Simulation summary

Q: What does r2SCAN+rVV10 give for monoclinic NiCoMnTe3 (space group P21/m)?
A: The density of states at the Fermi level is 0.38 per eV per atom.

Q: What does r2SCAN+rVV10 give for rhombohedral SrYTe2 (space group R-3m)?
A: The CIE L* is 41, the CIELAB red-green coordinate a* is 1, the yellowness (b*) is -15 and the C*ab is 16.

Q: What does DFT-r2SCAN give for tetragonal Pt2Ga2Bi (space group I4/mmm)?
A: The rigidity modulus is 35.1 GPa, the Young modulus is 96.1 GPa, the Poisson's coefficient ν is 0.37, the density is 13.2 g/cc, the inverse volume compressibility is 121 GPa and the universal elastic anisotropy index is 0.89.

Q: What does DFT-r2SCAN give for tetragonal ScRh2Zn (space group P4/mmm)?
A: The number of electrons in occupied 3d states per Sc atom is 1.9, the barycentre of the filled part of the Sc 3d band referenced to the Fermi energy is -2.69 eV, the number of electrons in occupied 4d states per Rh atom is 8.6, the barycentre of the filled part of the Rh 4d band referenced to the Fermi energy is -2.30 eV, the number of electrons in occupied 3d states per Zn atom is 10 and the barycentre of the filled part of the Zn 3d band referenced to the Fermi energy is -6.81 eV.

Q: What does DFT-r2SCAN give for orthorhombic Ag2Nb3TeS6 (space group Amm2)?
A: The imaginary dielectric function ε2 (interband only) at 0.5 eV is 3.4, the imaginary dielectric function ε2 (interband only) at 0.75 eV is 0.64, the imaginary dielectric function ε2 (interband only) at 1 eV is 1.3, the imaginary dielectric function ε2 (interband only) at 1.25 eV is 1.4, the imaginary dielectric function ε2 (interband only) at 1.5 eV is 2.8 and the imaginary dielectric function ε2 (interband only) at 2 eV is 9.5.

Task: estimate the r2SCAN+rVV10 result for rhombohedral UH2Cl2 (space group R-3m).
Answer: centroid of the occupied Cl 3p PDOS (E_VBM = 0) -3.72 eV

Task: estimate the r2SCAN+U result for rhombohedral K2MnU3O11 (space group R-3c).
Answer: density of states effective mass for electrons 32 m_0, effective density of states in the conduction band at 300 K 4.6e+21 per cm³, energy difference from the first conduction band to the next with the same spin 0.00 eV, energy of the opposite-spin conduction band minimum above the CBM 0.03 eV, hole effective mass mh* 4.0 m_0 and hole density-of-states effective mass 3.4 m_0

Q: What does r2SCAN+U give for monoclinic Pb2VO(AsO4)2 (space group P21/c)?
A: The energy separation between the spin-up and spin-down valence band maxima is 0.78 eV and the width of the fully spin-polarized energy window above the CBM is 0.77 eV.